Computed values

Calculations on Zr3Co4Si4 (Immm) with DFT (r2SCAN) yield a mean energy of a set of vacancies of 2.29 eV.